Calculated properties

interstitial O₂ in amorphous InGaZnO_x (In:Ga:Zn = 1:2:1), adjacent to a void, where the charge 0 state is a triplet O₂ molecule with no metal bound to either O
functional: HISS
remark: a learned potential made the glass; not checked against measurements, and a related check on crystals missed; one site in one model
(0/-2) CTL below the CBM: 0.86 eV
(0/-1) CTL below the CBM: 0.97 eV
(-1/-2) CTL below the CBM: 0.76 eV